[ωB97M-V/SMD//B3LYP-D4] intermediate in the aqueous oxidation of the Si-H bond of Si(SiH3)2(OH)-H (a cluster model of silicon) by H2O2 with NH3, 3 further explicit waters, etchant at 1 mol/L, its parts already together, multistep oxidation; at this point: adduct: Wiberg index of the scissile Si–H bond to the leaving group = 0.90, IAO-derived charge of the silicon center = 0.70 e, charge of the departing H atom in the intrinsic atomic orbital basis = -0.18 e
[GGA-PBEsol] amorphous InGaZnO4 with 6.9 OH per nm², band of the Ti-O stretch of O bonded to Ga and Ti (one mode per cell) at the reacting site after the step O-H* + TiCl4 → O-TiCl3* + HCl, 1.2 nm² cell (remark: such values missed their lab check in r2SCAN+rVV10; one small patch, and a learned potential made the glass; the product may have lower forms): harmonic normal-mode frequency = 852 cm^-1
[GGA-PBEsol] bcc Fe, Ga_{Fe} (remark: the same calculation in RPBE missed its lab check): principal value of the isotropic elastic dipole tensor, P (positive = expansive) = 2.7 eV
[r2SCAN+rVV10] clean Cu(111) surface, Ge atom (bonded to 4 O, and to Cu of the surface) of intact adsorbed Ge(OMe)4, 1.14 nm⁻² coverage (remark: at best metastable, as a reacted form is lower): minimum Ge–O bond length = 1.79 angstrom, maximum Ge–O bond length = 2.05 angstrom, Ge–Cu bond length to the surface = 2.35 angstrom, vertical position with respect to the top non-H surface atom prior to adsorption = 2.2 angstrom
[r2SCAN+rVV10] GeS2 in the amorphous state, one H2O molecule, at rest in the lowest-energy site of one cell, centered 2.37 Å from the nearest atom of the pristine glass, shortest contact O–Ge 2.00 Å (remark: a learned potential made the glass; bonds of the glass change): net charge of the molecule from Bader analysis = 0.02 e, internuclear distance of the longest bond in the molecule = 0.995 angstrom, maximum host-atom displacement = 0.81 angstrom, glass deformation energy E_def = 0.71 eV
[r²SCAN] amorphous mixed oxide of indium, gallium and zinc in the atomic proportions 1:4:1, Zn atom (neighbours O at 1.91, 1.96 and 2.04 Å; H at 1.72 Å; nearest metal Zn at 2.76 Å; 1.72 Å from the defect) at an O vacancy holding two H (charge 0; as two H on metals; the missing O was bonded to 1 In, 1 Ga and 2 Zn; nearest metals Zn at 1.9 Å, Zn at 2.0 Å, In at 2.2 Å, Ga at 2.3 Å and Ga at 3.6 Å) (remark: such values missed their lab check; a learned potential made the glass; includes a lasting rearrangement of the glass): ⁶⁷Zn C_Q = -20.8 MHz, quadrupolar asymmetry parameter ηQ = 0.80
[optB88-vdW//rev-vdW-DF2] CH3CH2O on CH2CHCH2-precovered Rh(111) (3.0 CH2CHCH2/nm²), cell cross-section 1.01 nm^2 (remark: the same calculation in rev-vdW-DF2 missed its lab check on clean surfaces): ΔEf (vs. CH4(g), H2O(g), H2(g)) = 1.26 eV, ΔE_ads relative to the clean surface (positive = weaker adsorption) = 0.16 eV
[r²SCAN] ScAl in Pm-3m, vacancy-assisted nickel migration, substitutional on the Sc site, paired with V_Sc (remark: not checked against measurements; the whole cell distorts, so it may depend on the cell's size; an upper bound; activation energies built on it missed their lab check): barrier to long-range 3D migration = 1.83 eV, highest saddle-point energy for solute jumps, relative to the most stable solute–vacancy pair = 1.58 eV
[r²SCAN] GaN, As_{N}–B_{Ga}, spin state with total moment 0 μB for defect charge +2 and 1 μB for defect charge +1 (remark: one charge would lose its carrier to a band; such energies were too low in their lab check): vertical optical emission energy, conduction band to defect, charge +2 before capture = 0.71 eV, vertical absorption energy for exciting a valence band electron to the defect at charge +2 = 1.65 eV
[G0W0 from r2SCAN + r2SCAN relaxation energies] InAl3As4 in P-43m, C on In's site, an ordered alloy (remark: not converged with the cell's size; not checked against measurements): donor level (0/+) above Ev = 1.50 eV, acceptor ionization energy (−/0) = 1.83 eV
[DD-r2SCAN] wurtzite AlN in P63mc, Hf on Al's site next to a vacancy of N, in its lowest form at each charge (remark: not checked against measurements): donor level (0/+) above Ev = 3.82 eV, pressure coefficient of the (+1/0) charge transition level with respect to the valence band edge = 3 meV/GPa, pressure coefficient of EC − ε(+1/0) = 41 meV/GPa
[ωB97M-V/SMD//B3LYP-D4] Si-H scission by NH2O⁻ (aq., Si(GeH3)3-H cluster for SiGe), 3 additional explicit H₂O, etchant at 1 mol L⁻¹, associative reaction path (remark: this method missed its lab check): gas-phase electronic term ΔE‡_gas of the Gibbs energy of activation at 25 °C = 3.6 kJ/mol, continuum solvation correction ΔΔG_solv to the free-energy barrier at 25 °C = 28.0 kJ/mol, zero-point energy contribution to the Gibbs free energy of activation at 25 °C = -6.6 kJ/mol, thermal enthalpy contribution to ΔG‡ at 25 °C = 3.7 kJ/mol, −TΔ‡S (25 °C) = 47.1 kJ/mol